Simulation summary

With DFT-PBEsol, we obtain for IrPtW2Mo3Ti (Pm, No. 6) an energy of formation of -0.21 eV per atom.
Calculations on PtCuO3 (R-3, No. 148) with DFT-r2SCAN yield a density of 9.489 g/cm³, a mean distance to the nearest neighbour of 1.988 Å, a lattice constant a of 5.226 Å, a lattice constant c of 13.61 Å and a mean distance from the Cu site to its 6 nearest neighbours of 2.133 Å.
With DFT-HSE06, we obtain for Cu2SrO2 (I41/amd, No. 141) ((110) in-plane biaxial strain of +0.5%) a volume of 14.9 Å³ per atom.
With DFT-r2SCAN, we obtain for Zr4CdC2As (P-6m2) a density of 6.835 g/cm³, a mean distance to the nearest neighbour of 2.491 Å, a lattice constant a of 3.409 Å, a lattice constant c of 13.91 Å and a mean distance from the Zr site to its 3 nearest neighbours of 2.334 Å.
With PBEsol+DMFT, we obtain for Pd3Co3Fe (Imm2, No. 44) a largest lasting moment of a d shell in the paramagnet of 2.594 μB and a largest instantaneous moment of a d shell of 2.815 μB.
Calculations on zinc-blende gallium(III) nitride (F-43m, No. 216) (-0.8% strain applied along the [110] axis) with DFT-HSE06 yield a mean electron mass of 0.20 electron masses. When unstrained GaN (zincblende, F-43m) is measured, the electron mass is 0.15 m_e (band edge).
Calculations on SbGa3Se4Te2 (Cm) (+1.6% uniaxial strain along [100]) with DFT-PBEsol yield an energy relative to the unstrained cell of 0.936 meV/atom and a uniaxial stress, positive in tension of 0.714 GPa.
Calculations on Ir2TiB4 (Immm, No. 71) with PET-OMat-S (machine-learned potential) yield a volume of 9.6 Å³ per atom.
Calculations on Pd2SeS3 (P21) (-2.4% biaxial strain in the (001) plane) with OFR2 yield a calculated smallest direct gap of 1.054 eV.
Calculations on C6H6N2O2Te (P-1) (-2% biaxial strain in the (001) plane) with r2SCAN+D3(BJ) yield a lattice constant a of 4.796 Å, a lattice constant b of 6.050 Å, a lattice constant c of 13.27 Å, a density of 2.326 g/cm³, a mean distance to the nearest neighbour of 1.184 Å and a shortest distance from O to its first shell of neighbours of 0.991 Å.
Calculations on CrMo2W2N5 (P3m1, No. 156) (P3m1-ordered, unlike-pair fraction 14%) with PET-OMat-S (machine-learned potential) yield an energy relative to the P3m1 order with 9% unlike pairs of 2.267 meV/atom.
Calculations on Ti3SSe3Te2 (P3m1) with r2SCAN+D3(BJ) yield a density of 5.329 g/cm³, a mean distance to the nearest neighbour of 2.564 Å, a lattice constant a of 3.580 Å, a lattice constant c of 18.75 Å and a mean distance from the Ti site to its 6 nearest neighbours of 2.600 Å.
With rSCAN, we obtain for Ni3CoSi2 (P-6m2, No. 187) a density of states within about 0.2 eV of the Fermi level of 0.613 states/eV per atom.
Calculations on ZrTi2GeO8 (I-42m, No. 121) with DFT-r2SCAN yield an energy of formation of -3.05 eV per atom.
With DFT-PBEsol, we obtain for PuCs2O2F4 (C2/m, No. 12) an energy of formation of -2.97 eV per atom.
Calculations on Cd3SSe2 (P3m1, No. 156) (+1.2% strain applied along the [0001] axis) with PBE0@PBE yield a calculated band gap of 2.13 eV.